First-principles data

cubic Al (aluminum) in Fm-3m, foreign Si atom on the (111) crystal face, Si adsorbed at a terrace fcc site, one atom every 8.5 Å along the step direction, unreconstructed stepped (332) surface with 13.1 Å wide terraces separated by close-packed, {111}-microfaceted B steps / GGA-PBEsol (remark: not checked against measurements; on a coarse k-mesh) / site energy referenced to the most favourable on-terrace adatom site: 0.03 eV
cubic Co (cobalt) in Fm-3m, foreign In atom on the (111) crystal face, In adatom in a terrace hcp hollow of the unreconstructed stepped (332) surface, 11.3 Å terraces separated by close-packed B steps with triangular microfacets, one adatom per 7.3 Å of step / GGA-PBEsol (remark: not checked against measurements; on a coarse k-mesh) / site energy referenced to the most favourable on-terrace adatom site: 0.01 eV